Simulation summary

Task: estimate the HSEsol result for the (101) surface plane of tetragonal Ga₄HfV₂ (No. 139) (film thickness 12.0 Å) (remark: doubtful: it includes the strain energy of another functional's geometry).
Answer: surface energy 1.85 J/m2

Q: What does DFT (LDA) give for the (100) surface plane of D022 Al₃V (film thickness 7.5 Å) (remark: doubtful: it includes the strain energy of another functional's geometry)?
A: The surface energy is 2.26 J/m2.

Q: What does DFT-r2SCAN give for the (100) surface of BaSrSi (Pnma) (4.2 Å film)?
A: The surface energy is 0.50 J/m2.

Q: What does DFT-PBEsol give for the (100) surface plane of tetragonal AlInS₂ (No. 140) (film thickness 3.9 Å)?
A: The surface energy is 0.31 J/m2.

Task: estimate the MACE-MPA-0 (machine-learned potential) result for the (10-11) surface plane of trigonal BaGa₂Ge₂ (No. 164) (film thickness 10.0 Å).
Answer: surface energy 0.41 J/m2

Task: estimate the DFT-r2SCAN result for the (110) surface plane of tetragonal CrIr₂Zn (No. 123) (film thickness 3.8 Å) (remark: doubtful: it includes the strain energy of another functional's geometry).
Answer: surface energy 2.76 J/m2

Q: What does r2SCAN+SOC give for the (010) surface plane of monoclinic IrTe₅ (No. 12) (film thickness 8.1 Å) (remark: doubtful: it includes the strain energy of another functional's geometry)?
A: The surface energy is 0.55 J/m2.

Task: estimate the DFT-r2SCAN result for the (010) surface plane of monoclinic MgPt₂Si₂ (No. 12) (film thickness 3.4 Å).
Answer: surface energy 1.93 J/m2

Task: estimate the r2SCAN+D3(BJ) result for the (100) surface plane of monoclinic Ag₂La₂O₅ (No. 12) (film thickness 18.4 Å).
Answer: surface energy 0.87 J/m2

Q: What does DFT (LDA) give for the (10-10) surface plane of hexagonal Al₃NiTi₂ (No. 194) (film thickness 8.8 Å) (remark: doubtful: it includes the strain energy of another functional's geometry)?
A: The surface energy is 1.98 J/m2.

Q: What does PET-OMat-S (machine-learned potential) give for the (001) surface plane of pyrite-type N₂Si (film thickness 11.1 Å)?
A: The surface energy is 2.06 J/m2.

Task: estimate the DFT (LDA) result for the (11-20) surface plane of rhombohedral Cd₃SeTe₄Zn₂ (No. 160) (film thickness 4.4 Å) (remark: doubtful: it includes the strain energy of another functional's geometry).
Answer: surface energy 0.31 J/m2